First-principles data

PBEsol predicts that Co replacing Si at the (101) twin boundary in C54-phase TiSi$_{2}$ (one solute atom per 0.80 nm², with a the shortest axis and c the longest) (remark: not checked against measurements) has a ΔE$_{seg}$ for the lowest-energy segregation site, bulk TiSi$_{2}$ substitutional reference (negative = attractive) of -1.02 eV.
r2SCAN predicts that the C54 TiSi$_{2}$(001)/TiN(111) (N-terminated) coincidence interface with P at a substitutional Si site (substituting for Si 2.8 Å from the interface plane, one solute atom per 1.38 nm², matched at 7:19 surface cells, rotated by 4.2°, TiN strained by -3.1% and -3.6%, with a the shortest axis and c the longest) (remark: not checked against measurements; an idealized interface, with no sites tried inside the TiN; may depend strongly on the coverage) has a solute segregation energy, referenced to a substitutional site in bulk TiSi$_{2}$ (negative values favour segregation) of -0.20 eV.
r2SCAN gives substitutional Ru_Si at the coincidence-site interface of C54-structure TiSi$_{2}$(001) with bcc-Ta(110) (substituting on the most compressed Si site, one solute atom per 1.18 nm², matched at 6:15 surface cells, rotated by 10.7°, Ta strained by 1.6% and 0.2%, with a the shortest axis and c the longest) (remark: not checked against measurements; an idealized interface, with no sites tried inside the Ta) a solute segregation energy, referenced to a substitutional site in bulk TiSi$_{2}$ (negative values favour segregation) of -1.61 eV.
r2SCAN predicts that Mn substituting for Ti at the coincidence interface of C54 TiSi$_{2}$(001) with Ta-terminated WC-type TaN(0001) (one solute atom per 1.38 nm², matched at 7:19 surface cells, rotated by 4.2°, TaN strained by -1.2% and -1.8%, with a the shortest axis and c the longest) (remark: not checked against measurements; an idealized interface, with no sites tried inside the TaN; the host has moments that may be an artifact) has a ΔE$_{seg}$ for the lowest-energy segregation site, bulk TiSi$_{2}$ substitutional reference (negative = attractive) of -0.78 eV.